{"formula": "a-Si3N4 with 4.3 NH2/nm² and 4.3 NH/nm²", "case": "(cyclopentadienyl)tris(dimethylamido)hafnium adsorbed on a full inhibitor layer of hexafluoroacetylacetone (enol) (bound by Hhfac + NH2* → C5HO2F6* + NH3; 1.7 per nm²), less one molecule per cell,, 1.16 nm² slab cell, gas phase at 10 Pa", "xc": "transition-state theory on HSE06-D3(BJ)//r2SCAN+rVV10", "remark": "not checked against measurements; one patch of a glass that a learned potential made; the slab has a lower form; with estimated vibrations", "base-10 logarithm of the equilibrium fractional coverage of the intact adsorbate at 250 °C, without reactions": -5.1}
{"formula": "W(110) (clean surface)", "case": "tetrakis(ethylmethylamido)hafnium adsorbed on a full inhibitor layer of ethanol (bound by EtOH → C2H5O* + ½ H2; 6.7 per nm²), less one molecule per cell,, 1.48 nm² slab cell, gas phase at 10 Pa", "xc": "transition-state theory on rev-vdW-DF2//r2SCAN+rVV10", "remark": "not checked against measurements; the reference layer relaxed to a lower form; with estimated vibrations", "base-10 logarithm of the equilibrium fractional coverage of the intact adsorbate at 250 °C, without reactions": -10.6}
{"formula": "Ru(0001) (clean surface)", "case": "MoO2Cl2 adsorbed on a full inhibitor layer of acetic acid (bound by AcOH → C2H3O2* + ½ H2; 7.6 per nm²), less one molecule per cell,, 1.57 nm² slab cell, gas phase at 10 Pa", "xc": "transition-state theory on optB88-vdW//r2SCAN+rVV10", "remark": "not checked against measurements; the adsorbed precursor is ionized, so this holds only at about one per cell; with estimated vibrations", "base-10 logarithm of the equilibrium fractional coverage of the intact adsorbate at 400 °C, without reactions": -7.6}
{"formula": "Cu2O(100) with 5.6 bridging OH per nm² (a model of copper's native oxide)", "case": "MoOF4 adsorbed, 1.43 nm² cell, gas at 10 Pa", "xc": "transition-state theory on r2SCAN+rVV10", "remark": "not checked against measurements; an electron probably moves on adsorption", "base-10 logarithm of the equilibrium fractional coverage of the intact adsorbate at 250 °C, without reactions": 0.0}